formula; space group; case; functional; remark; result
tin scandium telluride (SnSc2Te4); R-3m, no. 166; -; r2SCAN+SOC; -; hole effective mass mh* harmonically averaged over directions 0.552 mₑ
In2STe2; I41md, no. 109; -; HSE06; -; calculated bandgap 1.86 eV
Si3C; P63mc, no. 186; -; r²SCAN; -; bulk resistivity at room temperature 44.7 uOhm cm
sodium lithium selenide (Na3LiSe2); P-4m2, no. 115; -; r²SCAN; -; V/N 24.0 A^3/atom
KRbMg3GeP4; P2, no. 3; [001] axis strained uniaxially by +2.4%; r²SCAN; -; V/N 25.6 A^3/atom
zirconium titanium aluminum boride (ZrTi2AlB); P4/mmm, no. 123; -; HSE06; -; bulk modulus 137 GPa
sodium strontium tin bromide (Na2SrSnBr6); R3, no. 146; -; TPSSh; -; V/N 34.3 A^3/atom
BaSrLaRuO6; R3; +1.5% uniaxial strain along [11-20]; r²SCAN; "not the ground state; without LO-TO splitting"; ω_max(Γ) 724 cm^-1
AgSbTe; C2/m, no. 12; -; PBEsol; -; lowest ω_opt(Γ) (< 0 if imaginary) 42.33 cm^-1
KRbSe; F-43m; -; SevenNet-0 (machine-learned potential); -; V/N 41.8 A^3/atom
Pt2Pd intermetallic; Fmmm, no. 69; -; OFR2; -; V/N 14.9 A^3/atom
calcium iron hydride (Ca2FeH6); Fm-3m, no. 225; -; LDA; -; CBM effective mass 0.95 mₑ